Q: What does HSEsol give for LaPtCu2 (No. 160)?
A: The min. optical phonon freq. at Γ (imag. as negative) is 75.41 cm^-1.

Task: estimate the HSE06+D3(BJ) result for AsSe2S3F (No. 1) (remark: doubtful: it relaxed to a cell whose proportions differ from the given one's by over 8%).
Answer: volume 23.6 Å³/atom

Q: What does r2SCAN give for Li2PbI4 (No. 12)?
A: The lattice parameter a is 14.99 angstrom, the lattice constant b is 4.717 angstrom, the c lattice constant is 7.803 angstrom, the density is 4.505 g/cm³, the ⟨dNN⟩ is 2.825 angstrom and the interaxial angle β in the conventional cell is 103.2 °.

Q: What does SevenNet-0 (machine-learned potential) give for CaCuSi3 (No. 107)?
A: The E_f is -0.30 eV/atom.

Task: estimate the HSE06 result for RhAg (No. 164).
Answer: computed bandgap energy 0.00 eV

Task: estimate the MS2 result for Na2InSbI3Br3 (P1) (remark: doubtful: it includes the strain energy of another functional's geometry).
Answer: mixing energy relative to Na2InSbI6 and Na2InSbBr6 in the R3 structure 11.02 meV per atom

Task: estimate the MACE-MPA-0 (machine-learned potential) result for HfRhPtZn (I-4m2).
Answer: min. optical phonon freq. at Γ (imag. as negative) 113.0 cm^-1

Q: What does MACE-MPA-0 (machine-learned potential) give for Ti4Al3 (P6/mmm) (+3% shear strain between [1-100] and [0001])?
A: The elastic strain energy is 2.423 meV per atom and the stress in shear is 1.554 GPa.